SnAg₄Au₄ (space group I4/mmm, No. 139), neutral Au vacancy (V_Au), periodic cell with 27 atoms by LDA -> DOS near E_F (about ±0.4 eV) 0.291 states/eV per atom